Crystal	Space group	Case	Functional	Remark	Result
BaPdMnGa	R3m	-	optPBE-vdW	-	net magnetization 0.86 μ_B/atom
SiGe	P4122	-	B1WC	-	calculated minimum direct band gap 1.054 eV
Rb2GeClBr3	Immm	-	PET-OMAD-S (machine-learned potential)	without LO-TO splitting	highest-frequency Γ mode without LO–TO splitting 125 cm-1
Ni3CuAl2	P3m1	-	HISS	-	N(E) within ~0.2 eV of E_F 0.354 states/eV per atom
Ga5AlN3As3	P3m1	-	DFT (r2SCAN)	-	a 3.569 angstrom; length of lattice vector c 17.98 angstrom; mass per unit volume 5.378 g/cc; avg. NN distance r_NN 2.093 angstrom
HgInPS	R3m	-	PET-OMat-S (machine-learned potential)	-	lowest zone-center optical phonon frequency (negative if imaginary) 33.40 cm-1
CsLaCdTe3	Cmcm	+1.5% uniaxial strain along [100], other dimensions held	DFT-PBEsol	-	strain-induced change in total energy 1.017 meV atom⁻¹; tension-positive uniaxial stress 0.631 GPa
Fe4Co4PtNi	Amm2	-4.5% uniaxial strain along [001]	mBEEF	-	N(E) within ~0.2 eV of E_F 0.667 states/eV per atom; spin polarization around the Fermi energy -64.59 %; highest spin magnetic moment among all atomic sites 2.944 μB